## O9Pb2SrTi3 (space group P4mm), vanadium substituting for Ti (site 1 of 3), 16.7% V substitution
DFT (PBE) results
remark: doubtful: the moment doesn't fit the electron count, so bands are partly filled on this k-mesh
total magnetic moment per cell: 0.837 μ_B
highest spin magnetic moment among all atomic sites: 0.721 μ_B